{"formula": "Pb-Bi compound Pb3Bi", "sg": "Pm-3m, no. 221", "xc": "linear response in LDA", "largest Stoner factor": 0.24}